Calculated properties

With GLLB-SC, we obtain for NaScHf2O6 in I-42m (at 4 GPa) (remark: doubtful) a mean electron effective mass of 4.84 electron masses.
With PET-MAD-S 1.6 (machine-learned potential), we obtain for Ti8C5 in R-3m (+1.5% biaxial strain in the (0001) plane) a volume of 12.7 Å³ per atom.